| compound | symmetry | system | method | density of states within about 0.4 eV of the Fermi level [states/eV per atom] |
|---|---|---|---|---|
| Ru<sub>2</sub>NiAg | Cmmm, no. 65 | - | HISS | 0.708 |
| TaPd | P4/nmm, no. 129 | substitutional aluminum impurity at the palladium site, 1 in 16 | PBEsol | 0.688 |
| Ti<sub>5</sub>Sn<sub>3</sub> | P6<sub>3</sub>/mcm, no. 193 | - | LDA | 0.986 |
| Zr<sub>4</sub>PtGa<sub>3</sub> | Pmm2, no. 25 | - | HSE06 | 0.496 |